orthorhombic ZrGeTe4(010) grown on cubic La2Zr2O7(110) by r2SCAN+rVV10 with HSE06 band edges -> valence offset (film less substrate) 2.03 eV, conduction offset (film less substrate) -2.88 eV
tetragonal ZrO2(001) grown on orthorhombic Rb2PtS2(001) by r2SCAN+rVV10 with HSE06 band edges -> valence offset (film less substrate) -4.95 eV, conduction offset (film less substrate) -1.67 eV
orthorhombic BaTiO3(010) grown on hexagonal CaIn2P2(10-10) by r2SCAN+rVV10 with HSE06 band edges -> valence offset (film less substrate) -3.54 eV, conduction offset (film less substrate) -1.17 eV
P212121 KAs(001) on P42/mnm FeF2(110), fit 3 by r2SCAN+rVV10 with HSE06 band edges -> valence offset (film less substrate) 1.45 eV, conduction offset (film less substrate) -0.917 eV